| crystal | space group | method | formation energy [eV per atom] |
|---|---|---|---|
| Ti₅NbO₁₂ | C2/m | r2SCAN | -3.23 |